Computed values

The reaction O-SiH3* + H2O + H2O → O-SiH2(OH)* + H2 + H2O (co-reactant's ligand exchange; following O-H* + SiH3(NiPr2) → O-SiH3* + HNiPr2; the grafted Si is bonded to one O of the surface) on α-cristobalite SiO2(101) with 4.9 single silanols per nm² (1.63 nm² cell) was studied in r²SCAN+rVV10, where its change in activation energy on including ZPE, with the adsorbed state as the initial state equals -0.07 eV, its ΔZPE of the transition state relative to the separated reactants equals 0.17 eV, its zero-point correction to the co-adsorption energy of both molecules before reaction equals 0.23 eV and its ΔZPE of reaction (separated reactants → separated products) equals -0.11 eV.
Within r²SCAN+rVV10, the reaction SiH3(g) + Cl* → SiH3Cl(g) (abstraction by a radical) at a surface Si atom on Cl/Si(111) (cell area 1.15 nm²) is found to have a change in zero-point energy from the adsorbed initial state to the transition state of 0.00 eV, a zero-point energy of the transition state relative to that of the isolated reactants of 0.02 eV, a ZPE contribution to the adsorption energy of the intact reactant of 0.03 eV and a ΔZPE (separated reactants → separated products) of 0.09 eV.